DFT results

With transition-state theory on r2SCAN+rVV10 (no better than guessing on published processes), we obtain for the initial uptake of Mo(CO)6 after the inhibitor butanal (100 Pa; a full layer wherever it stays) on bare W(110) versus amorphous Si3N4 with 4.3 NH2 and 4.3 NH per nm² (precursor at 10 Pa) (remark: this method missed its lab check on sticking probabilities; first steps on ideal surfaces, not a film's selectivity; one patch of a glass that a learned potential made; the limits are for a further step that takes 1 s or no time; the slab has a lower form; this approach missed its lab check on selectivity; uptake on W(110) is rough) a lower limit of log10 of the uptake rate on W(110) over that on Si3N4 (350 °C) of -4.4 and a upper limit of log10 of the uptake rate on W(110) over that on Si3N4 (350 °C) of -2.9.